Simulation summary

Formula & System & Method & Remark & Result \\
\hline
Sb substituting for Si at the coincidence interface of C54 TiSi2(001) with Si-terminated 3C-SiC(111) & one solute atom per 0.59 nm², matched at 3:7 surface cells, rotated by 10.7°, SiC strained by 1.6% and 1%, with a the shortest axis and c the longest & r²SCAN & not checked against measurements; an idealized interface, with no sites tried inside the SiC; includes a transfer of charge that parted faces wouldn't have & E_seg at the SiC fracture surface vs. a bulk TiSi2 substitutional site (negative = bound) -1.79 eV \\
S substituting for Si at the coherent interface of C54 TiSi2(001) with O-terminated α-quartz SiO2(0001) & one solute atom per 0.59 nm², matched at 1:1 surface cells, rotated by 0.1°, SiO2 strained by -2.9% and -3.4%, with a the shortest axis and c the longest & r²SCAN & not checked against measurements; an idealized interface, with no sites tried inside the SiO2; the host has moments that may be an artifact; the conductor would break within itself first; the fracture surfaces are metastable; the bare oxygen-rich face may have a lower form & E_FS^seg, bulk TiSi2 substitutional site to TiSi2 fracture surface (negative if bound) -2.47 eV \\
Cl substituting for Ti at the coincidence interface of C54 TiSi2(001) with two sheets of graphene & one solute atom per 0.59 nm², matched at 1:4 surface cells, rotated by 0.1°, graphene strained by -2.8% and -3.4%, with a the shortest axis and c the longest & r²SCAN+rVV10 & not checked against measurements; an idealized interface, with no sites tried inside the graphene; a lower, rearranged form isn't counted & E_FS^seg, bulk TiSi2 substitutional site to TiSi2 fracture surface (negative if bound) -6.42 eV \\
Ti substituting for Si at the coincidence interface of C54 TiSi2(001) with Ti-terminated TiN(111) & 1.38 nm² per antisite atom, 7:19 coincidence of surface unit cells, 4.2° in-plane rotation, strain in TiN of -3.1% and -3.6%, a-axis shortest and c-axis longest & r²SCAN & not checked against measurements; an idealized interface, with no sites tried inside the TiN; a lower, rearranged form isn't counted; may not be fully relaxed; the host has moments that may be an artifact; the interface was relaxed in a higher electronic state; the conductor would break within itself first & fracture-surface segregation energy of an antisite atom in TiSi2, from a bulk substitutional site to the TiSi2 fracture surface, negative if bound -1.62 eV \\